(101) surface of α-cristobalite SiO2 with a single-silanol density of 4.9 nm⁻², Cl atom (in Cl2Zr; bonded to Zr; one of 2 alike) of the adsorbed product of the step O-H* + O-ZrCl3* → (O)2ZrCl2* + HCl (earlier: ZrCl4 binds at O-H and loses Cl as HCl), θ = 0.61 nm⁻² by r2SCAN+rVV10 (remark: the product may have lower forms) -> bond length Cl-Zr 2.34 Å, height above the adsorbate-free surface's top heavy atom 2.6 Å